We ran optB86b-vdW+U+SOC on Cs1 K2 Mn1 O4 [I$\bar{4}$2m, #121] and found that its largest local magnetic moment (spin contribution) is 1.923 μB and its largest absolute orbital contribution to an atom's magnetic moment is 0.029 μB. When Bi1 Cs1 K1 La1 S4 [P2/m, #10] is calculated with DFT (r2SCAN), the computed direct gap E$_{g}$,dir is 2.520 eV. We ran PBEsol+DMFT on ZnCuAl4O8 [F-43m] and found that its computed band gap E$_{g}$ is 4.49 eV. We ran MACE-MPA-0 (machine-learned potential) on Rh3Pt2Ni [C2/m] and found that its E$_{f}$ is -0.01 eV/atom. When Al4 Ga1 N5 [I$\bar{4}$m2, #119] is calculated with PET-OMAD-S+D3(BJ) (machine-learned potential), the C$_{44}$ is 161.9 GPa, the Voigt-Reuss-Hill Poisson ratio ν$_{VRH}$ is 0.264, the Vickers hardness (empirical model) is 16.86 GPa, the polycrystalline P-wave velocity is 9.416 km s⁻¹, the transverse wave speed c$_{T}$ in a polycrystalline solid is 5.335 km s⁻¹ and the Debye temperature from elastic constants is 807.1 K. When Cu2 Se2 Te1 Zr1 [Imm2, #44] is calculated with r2SCAN+rVV10 (remark: doubtful), the harmonic average of the effective mass of holes over crystal directions is 0.695 m_0. We ran DFT (r2SCAN) on MgZn4Se4Te [Imm2] (-1.2% biaxial strain in the (001) plane) and found that its strain energy E$_{s}$ is 1.649 meV/atom and its average in-plane stress (tensile positive) is -0.874 GPa. When Al1 H5 K2 [P4/mmm, #123] is calculated with DFT-PBEsol, the harmonic average of the effective mass of holes over crystal directions is 0.834 m_0, the G$_{Hill}$ is 15.98 GPa, the E$_{Hill}$ is 38.51 GPa, the C$_{11}$ is 44.13 GPa and the C$_{12}$ is 1.53 GPa. We ran MACE-MPA-0 (machine-learned potential) on CrPt4Ag3 [I4/mmm] and found that its E$_{f}$ is -0.03 eV/atom. When hafnium oxide (HfO$_{2}$) [Pbcn, #60] (+0.75% axial strain in the [001] direction) is calculated with G0W0+BSE, the refractive index at 589 nm including excitonic effects is 2.142. Experimentally, unstrained HfO2 (phase not stated) has a refractive index of 2.08 (at 480 nm). When InAl5PAs5 [P3m1] is calculated with GFN1-xTB (tight binding) (remark: without LO-TO splitting), the ω$_{max}$(Γ) is 386 cm^-1. We ran optB88-vdW on Hg2 Mg1 Te4 Zn1 [I$\bar{4}$2m, #121] (remark: without LO-TO splitting) and found that its ω$_{max}$(Γ) is 249 cm^-1. We ran vdW-DF-cx on Ir4Hg3Si [I4/mmm] and found that its density of states N(E) averaged over approximately E$_{F}$ ± 0.2 eV is 0.649 states/eV per atom. We ran DFT (r2SCAN) on Cu1 Si2 V5 [P$\bar{4}$m2, #115] and found that its density of states N(E) averaged over approximately E$_{F}$ ± 0.2 eV is 0.798 states/eV per atom. When Cl2 Cr1 F4 La1 [I4/mmm, #139] ((001) plane strained biaxially by +2%) is calculated with DFT (LDA), the net magnetic moment μ is 0.38 μB per atom. When lithium gallium nitride (Li$_{3}$GaN$_{2}$) [Ia$\bar{3}$, #206] is calculated with DFT (r2SCAN) (remark: without LO-TO splitting), the ω$_{max}$(Γ) is 759 cm^-1. When Cd1 K2 Si1 Te4 [I$\bar{4}$2m, #121] (I$\bar{4}$2m ordering, 33% unlike pairs) is calculated with r2SCAN+SOC (remark: doubtful: it includes the strain energy of another functional's geometry), the E$_{f}$ is -0.67 eV/atom. When Fe1 Mn2 Pd2 Pt1 [P4mm, #99] (-1.5% axial strain in the [110] direction) is calculated with DFT-PBEsol (remark: not the ground state), the optical reflectance for 589 nm light is 55.18 %, the refractive index at 589 nm is 2.878, the extinction coefficient κ (λ = 589 nm) is 3.263, the refractive index at 193 nm is 1.067 and the extinction coefficient κ (λ = 193 nm) is 1.786. We ran DFT-PBEsol on Ag6Au2In [Immm] and found that its computed band gap E$_{g}$ is 0.00 eV. When chalcopyrite silver gallium sulfide ((100) plane strained biaxially by +1.6%) is calculated with SG4, the m$_{e}$* is 0.14 m_0. When Ir1 Pd1 Si2 [P4mm, #99] is calculated with hybrid DFT (HSE06), the average volume per atom is 13.8 Å³/atom. When Nb1 Ni1 V4 [F$\bar{4}$3m, #216] is calculated with optPBE-vdW, the density of states N(E) averaged over approximately E$_{F}$ ± 0.2 eV is 1.450 states/eV per atom. When MnSe [P-3m1] (+2% biaxial strain in the (0001) plane) is calculated with hybrid DFT (HSE06), the computed band gap E$_{g}$ is 2.73 eV. In the lab, unstrained MnSe (NaCl type, Fm-3m) shows a band gap of 2.5 eV. When Nb1 O6 Pb2 Y1 [C2/m, #12] is calculated with LMBJ, the m$_{e}$* is 1.03 m_0.